Computed values

We ran PBEsol+D3(BJ) on rhombohedral MgAgCl₃ (R3̄, no. 148) (+1.5% isotropic strain within the (0001) plane) (remark: doubtful: it relaxed to a cell whose proportions differ from the given one's by over 8%) and found that its mean in-plane stress σ∥ (positive = tensile) is 1.226 GPa. We ran MACE-MPA-0+D3(BJ) (machine-learned potential) on tetragonal AcAgOSe (P4/nmm, no. 129) (under biaxial strain of +1.5% in the (110) plane, other dimensions fixed) and found that its mean in-plane stress σ∥ (positive = tensile) is 2.569 GPa.